Formula, Space group, System, Method, Remark, CQ(⁶⁹Ga) [MHz], Voronoi spin population of the atom [electrons]
β-Ga2O3, -, "(Ca_Ga–In_Ga) defect complex, charge +1, spin 1, on the Ga site with 6 O at a mean 2.00 Å and the Ga site with 6 O at a mean 2.00 Å, about C1 symmetry, nucleus: Ga with 6 O at 1.92 to 2.08 Å, 2.08 Å from the atom with the most spin", r2SCAN on HSE06 geometries, -, 15.8, -0.006
hexagonal GaN, -, "(B_Ga–P_N) defect complex, charge +1, spin 1/2, about Cs symmetry, nucleus: Ga with 3 N at 1.92 to 1.93 Å and 1 P at 2.26 Å, 2.26 Å from the atom with the most spin", r2SCAN on HSE06 geometries, this charge is never the stable one, 10.5, 0.006
cubic MgO, #225, "(Ga_Mg–Ti_Mg) defect complex, charge -1, spin 1, about C2v symmetry, nucleus: Ga with 6 O at 2.18 to 2.43 Å, part of the defect, 2.74 Å from the atom with the most spin", r2SCAN on HSE06 geometries, -, -14.8, -0.013